Calculations on the reaction SiMe2(NMe2)2 → SiC6H18N2(H)* (in which the surface's O-H bond parts, with what it took from the surface in brackets; SiMe2(NMe2)2 = bis(dimethylamino)dimethylsilane) on TiN(111), with a full layer of O in the places of the next N, and H on one O in three (0.93 nm² cell, gas at 10 Pa) with transition-state theory on rev-vdW-DF2//r²SCAN+rVV10 (remark: this method missed its lab check on sticking probabilities; no saddle was found) yield a log₁₀ of the forward reaction rate per surface site (s⁻¹) at 250 °C, back reaction ignored of 4.3.
Calculations on lone yttrium atom on a free-standing one-layer 1H-WS$_2$ membrane with one missing S atom in the top face with rev-vdW-DF2 on r²SCAN+rVV10 geometries (remark: the same calculation in r2SCAN+rVV10 missed its lab check) yield an E$_{ads}$ at the most favorable site, referenced to the isolated atom, positive for binding of 5.18 eV, an energy at the top of the pass-through barrier, relative to the atom far from the sheet of 2.76 eV, a ΔE at the most stable site, relative to an adatom on the defect-free sheet of -3.25 eV and an energy relative to an adatom on the pristine sheet at the transition state for passing through of 4.69 eV.
Calculations on La$_2$O$_3$ [P$\bar{3}$m1, No. 164] (A-type structure, in tension along [0001], other stresses relaxed) with HSE06 on r²SCAN geometries (remark: the same calculation in r2SCAN missed its lab check) yield an ideal tensile strength (ITS) estimate at the critical strain from r2SCAN of 10.5 GPa.
With HSE06 + Boltzmann transport with a constant mean free path, we obtain for YNiAl$_2$ [Cmcm, No. 63] (r2SCAN-relaxed structure, a < c < b) (remark: the same calculation in r2SCAN missed its lab check; so anisotropic that a polycrystal's value can lie far from the mean) an apparent carrier concentration from the magnitude of the mean Hall coefficient at 295 K of 2.59 ×10²² cm⁻³ and a μ$_H$(295 K) per nm of mean free path of 1.37 cm² V⁻¹ s⁻¹.